CHOH adsorbed on Mo(321) precovered with 1.2 C6H6 per nm², 1.67 nm² cell
functional: RPBE//rev-vdW-DF2
remark: the same calculation in rev-vdW-DF2 missed its lab check on clean surfaces; the clean surface's cell may differ in width
change in adsorption energy from the clean surface (positive if weaker): -0.11 eV

Ir(CH2CHCH2)3 adsorbed on Ir(111) precovered with 5.6 CO per nm², 1.61 nm² cell
functional: rev-vdW-DF2
remark: this method missed its lab check on clean surfaces; it binds differently on the clean surface
change in adsorption energy from the clean surface (positive if weaker): 0.11 eV

CH3CH2I* on Ru(0001) bearing 3.1 pre-adsorbed N,N′-dimethylacetamidinate (Me-amd) ligands per nm², 1.59 nm² cell, Me-amd: N,N'-dimethylacetamidinate
functional: rev-vdW-DF2
remark: this method missed its lab check on clean surfaces; the clean surface's cell may differ in width
change in adsorption energy from the clean surface (positive if weaker): 0.83 eV

Rh(acac)(cod) adsorbed on Rh(211) precovered with 7.9 NH per nm², 1.78 nm² cell, acac: acetylacetonate, cod: 1,5-cyclooctadiene
functional: rev-vdW-DF2
remark: this method missed its lab check on clean surfaces; it binds differently on the clean surface
change in adsorption energy from the clean surface (positive if weaker): 2.17 eV